We ran ωB97M-V//r²SCAN+rVV10 on NbCl5-adsorbed hydroxylated m-ZrO2 (-111) surface, 4.5 bridging OH groups/nm² (molecularly adsorbed at 0.75 per nm²) (remark: not checked against measurements; a bond of the surface opens) and found that its adsorption energy (negative if bound) is -3.17 eV.
We ran PBEsol on SrTiO3 (perovskite, 4 f.u.) with In-for-Ti substitution (×2) and O vacancy (×1) (lowest-energy config. found, stress = 0, SG Cm, pseudocubic a ≤ b ≤ c) (remark: the same calculation in PBEsol on the r2SCAN+rVV10 structure missed its lab check) and found that its optical permittivity along a is 4.60, its optical permittivity along b is 4.41 and its optical permittivity along c is 4.61.